## ordered Cd0.5Zn0.5S0.5Se0.5 (space group Pmm2), point defect Al_Cd, substitution level 1/8
GGA-PBE results
unit cell dimension a: 4.086 Å
b: 4.118 Å
c lattice constant: 5.839 Å
average distance from the dopant site to its 4 nearest neighbors: 2.389 Å
relative change in mean atomic volume: -0.077 %

## Fe-Co-Ni compound Fe2Co3Ni3 (space group Pmmm)
GGA-PBEsol results
unit cell dimension a: 3.486 Å
b: 3.509 Å
c lattice constant: 6.931 Å